Y6Zn5Sn (Cmmm) by DFT-r2SCAN => per-atom electron population of the occupied Sn(5p) states 3.3, tin 5p band centre (filled states only, Fermi level at zero) -2.33 eV
Sr2Ga3Si2 (C2/m) by DFT-r2SCAN => per-atom electron population of the occupied Ga(4s) states 1.3, gallium 4s band centre (filled states only, Fermi level at zero) -6.17 eV, per-atom electron population of the occupied Ga(4p) states 2.3, gallium 4p band centre (filled states only, Fermi level at zero) -3.11 eV, per-atom electron population of the occupied Si(3p) states 3.1, silicon 3p band centre (filled states only, Fermi level at zero) -3.54 eV
ludwigite-type Ni$_2$AlO$_2$(BO$_3$) by r2SCAN+U => per-atom electron population of the occupied Ni(3d) states 8.2, barycentre of the filled part of the Ni 3d band referenced to the valence band edge E$_v$ -2.70 eV, per-atom electron population of the occupied Al(3p) states 0.7, barycentre of the filled part of the Al 3p band referenced to the valence band edge E$_v$ -4.92 eV, per-atom electron population of the occupied B(2p) states 1.0, barycentre of the filled part of the B 2p band referenced to the valence band edge E$_v$ -5.85 eV
C7H6OS (P-1) by r2SCAN+rVV10 => per-atom electron population of the occupied C(2p) states 2.8, barycentre of the filled part of the C 2p band referenced to the valence band edge E$_v$ -4.50 eV, per-atom electron population of the occupied H(1s) states 0.7, barycentre of the filled part of the H 1s band referenced to the valence band edge E$_v$ -5.38 eV, per-atom electron population of the occupied O(2p) states 4.6, barycentre of the filled part of the O 2p band referenced to the valence band edge E$_v$ -3.03 eV
strontium indium gallium nitride (Sr$_2$InGaN) (P2$_1$/m, #11) by r2SCAN+rVV10 => per-atom electron population of the occupied Ga(4p) states 1.9, gallium 4p band centre (filled states only, Fermi level at zero) -2.67 eV, per-atom electron population of the occupied N(2p) states 4.6, nitrogen 2p band centre (filled states only, Fermi level at zero) -2.60 eV
Zr$_2$Pt$_2$In intermetallic (P4$_2$/mnm, #136) by DFT-r2SCAN => per-atom electron population of the occupied In(5p) states 2.4, indium 5p band centre (filled states only, Fermi level at zero) -2.89 eV
PdH$_6$C$_4$O$_4$ (P2$_1$/m, #11) by r2SCAN+rVV10 => per-atom electron population of the occupied Pd(4d) states 8.6, barycentre of the filled part of the Pd 4d band referenced to the valence band edge E$_v$ -2.88 eV, per-atom electron population of the occupied H(1s) states 0.6, barycentre of the filled part of the H 1s band referenced to the valence band edge E$_v$ -6.41 eV, per-atom electron population of the occupied C(2p) states 2.5, barycentre of the filled part of the C 2p band referenced to the valence band edge E$_v$ -6.75 eV
HfI$_2$Br$_2$ (P2/c, #13) by r2SCAN+rVV10 => per-atom electron population of the occupied Hf(5d) states 2.6, per-atom electron population of the occupied I(5p) states 5.2, barycentre of the filled part of the I 5p band referenced to the valence band edge E$_v$ -1.89 eV, per-atom electron population of the occupied Br(4p) states 5.3, barycentre of the filled part of the Br 4p band referenced to the valence band edge E$_v$ -2.10 eV